Simulation summary

When Mg5ZnS6 in R3 is calculated with DFT (LDA), the formation energy is -1.41 eV/atom.
When Ni4PtGe in P-6m2 is calculated with DFT-PBEsol, the formation energy is -0.13 eV/atom.